Simulation summary

## Ba2AlAsO6 [Fm-3m]
DFT-HSE06 results
calculated bandgap: 2.4 eV